Formula & Symmetry & Theory & Result \\
\hline
Li$_{5}$Zn$_{2}$Si$_{2}$ & P$\bar{3}$m1 & r²SCAN+rVV10 & charge-current spin polarization P$_{j}$ (majority spin positive) 0.0 %; √⟨v_F²⟩ 7.91 10⁵ m/s; lowest Drude plasma frequency in any crystal direction 3.72 eV; electron mean free path–resistivity product λρ_0 25.6 10⁻¹⁶ Ω m²; best-axis resistivity scaling figure of merit ρ$_{0}$ × λ 23.5 10⁻¹⁶ Ω m²; product of bulk resistivity and mean free path along the least favourable axis 31.1 10⁻¹⁶ Ω m² \\
Li$_{2}$IrPt & P$\bar{6}$m2 & r²SCAN+rVV10 & charge-current spin polarization P$_{j}$ (majority spin positive) 0.0 %; √⟨v_F²⟩ 7.11 10⁵ m/s; lowest Drude plasma frequency in any crystal direction 1.02 eV; electron mean free path–resistivity product λρ_0 8.9 10⁻¹⁶ Ω m²; best-axis resistivity scaling figure of merit ρ$_{0}$ × λ 6.0 10⁻¹⁶ Ω m²; product of bulk resistivity and mean free path along the least favourable axis 168.5 10⁻¹⁶ Ω m² \\
NbPt$_{2}$ & Immm & r²SCAN & charge-current spin polarization P$_{j}$ (majority spin positive) 0.0 %; lowest Drude plasma frequency in any crystal direction 3.78 eV; highest Drude plasma frequency along any direction 8.42 eV; electron mean free path–resistivity product λρ_0 8.7 10⁻¹⁶ Ω m²; best-axis resistivity scaling figure of merit ρ$_{0}$ × λ 5.0 10⁻¹⁶ Ω m²; product of bulk resistivity and mean free path along the least favourable axis 23.8 10⁻¹⁶ Ω m² \\
Y$_{3}$RhAu & R3 & r²SCAN & charge-current spin polarization P$_{j}$ (majority spin positive) 0.0 %; lowest Drude plasma frequency in any crystal direction 1.26 eV; highest Drude plasma frequency along any direction 1.75 eV; electron mean free path–resistivity product λρ_0 33.4 10⁻¹⁶ Ω m²; best-axis resistivity scaling figure of merit ρ$_{0}$ × λ 24.3 10⁻¹⁶ Ω m²; product of bulk resistivity and mean free path along the least favourable axis 41.0 10⁻¹⁶ Ω m² \\
Lu5Ir2 & C2/c & r²SCAN & charge-current spin polarization P$_{j}$ (majority spin positive) 0.0 %; lowest Drude plasma frequency in any crystal direction 1.45 eV; highest Drude plasma frequency along any direction 1.99 eV; electron mean free path–resistivity product λρ_0 33.5 10⁻¹⁶ Ω m²; best-axis resistivity scaling figure of merit ρ$_{0}$ × λ 28.9 10⁻¹⁶ Ω m²; product of bulk resistivity and mean free path along the least favourable axis 46.8 10⁻¹⁶ Ω m² \\
Pd$_{2}$Tl & P6$_{3}$/mmc & r²SCAN & charge-current spin polarization P$_{j}$ (majority spin positive) 0.0 % \\
Y$_{2}$Ru$_{2}$I & P6$_{3}$/mmc & r²SCAN+rVV10 & charge-current spin polarization P$_{j}$ (majority spin positive) -20 %; √⟨v_F²⟩ 3.60 10⁵ m/s; lowest Drude plasma frequency in any crystal direction 0.58 eV; electron mean free path–resistivity product λρ_0 40.4 10⁻¹⁶ Ω m²; best-axis resistivity scaling figure of merit ρ$_{0}$ × λ 27.8 10⁻¹⁶ Ω m²; product of bulk resistivity and mean free path along the least favourable axis 429.0 10⁻¹⁶ Ω m² \\
AuCu3-type YIn$_{3}$ & Pm$\bar{3}$m & r²SCAN & charge-current spin polarization P$_{j}$ (majority spin positive) 0.0 % \\